Calculated properties

With r2SCAN+rVV10, we obtain for the reaction AsH3(g) + Cl* → AsH2* + HCl(g) (exchange with a surface group; the molecule's H atom bonds to the surface group's Cl atom, and the rest of the molecule stays on the surface) at a surface Al atom on otherwise clean AlSb(110) surface (a neighbouring Sb bears H, 1.61 nm² cell) (remark: not checked against measurements) an adsorption energy before reaction (negative if bound) of -0.96 eV and a reaction energy (from the separated reactants to the separated products) of 1.24 eV.

Calculations on the etch step (*O)3SiF + CF3(g) → (*O)2SiF(CF3) + *O• (CF3• breaking the Si-O back bond, from the Si side) on F-terminated α-cristobalite SiO$_2$(101) (4.9 F nm⁻²) (1.63 nm² cell) with rev-vdW-DF2//r2SCAN+rVV10 (remark: not checked against measurements) yield an adsorption energy before reaction (negative if bound) of -0.15 eV and a reaction energy (from the separated reactants to the product) of 2.12 eV.

Calculations on the reaction N-Zr(C5H5)(NH2)(NMe2)* + NH3 → N-Zr(C5H5)(NH2)2* + HNMe2 (co-reactant's ligand exchange; following N-H* + ZrCp(NMe2)3 → N-Zr(C5H5)(NMe2)2* + HNMe2 and then N-Zr(C5H5)(NMe2)2* + NH3 → N-Zr(C5H5)(NH2)(NMe2)* + HNMe2; the grafted Zr is bonded to one NH of the surface) on β-Si$_3$N$_4$(0001) surface with 6.0 NH$_2$/nm² and 6.0 NH/nm² (1.50 nm² cell) with HSE06-D3(BJ)//r2SCAN+rVV10 with a ωB97M-V cluster correction (remark: not checked against measurements) yield an adsorption energy before reaction (negative if bound) of -0.40 eV, a reaction energy (from the separated reactants to the separated products) of 0.28 eV, a reaction energy (from the separated reactants to the adsorbed products, before desorption) of 0.09 eV and a desorption energy of the gaseous product of 0.19 eV.

With RPBE//r2SCAN+rVV10, we obtain for the etch step (*Si)3SiI + I2(g) → (*Si)2SiI2 + *SiI (I2 breaking the Si-Si back bond) on Si(111) with a monolayer of H (one on each outermost Si atom) (1.15 nm² cell) (remark: not checked against measurements) an adsorption energy before reaction (negative if bound) of 0.00 eV.

With RPBE//r2SCAN+rVV10, we obtain for the etch step *HfBr2 + HBr(g) → *HfBr2-Br + H (on 1 O), where Br is shared with Hf (HBr splitting its H-Br bond; once the site has reacted with 2 HBr) on clean m-HfO$_2$(001) (1.06 nm² cell) (remark: not checked against measurements; the surface is metastable, as it has a lower form) an adsorption energy before reaction (negative if bound) of 0.11 eV.

With ωB97M-V//r2SCAN+rVV10, we obtain for the reaction Ge-H* + Zr(NMe2)4 → Ge-Zr(NMe2)3* + HNMe2 (ligand exchange on a hydrogen-ended surface) on Ge(100) (2×1) surface with two H per dimer, one on each dimer atom (1.28 nm² cell) (remark: not checked against measurements) an adsorption energy before reaction (negative if bound) of -0.82 eV, a reaction energy (from the separated reactants to the separated products) of -0.58 eV, a reaction energy (from the separated reactants to the adsorbed products, before desorption) of -1.09 eV and a desorption energy of the gaseous product of 0.50 eV.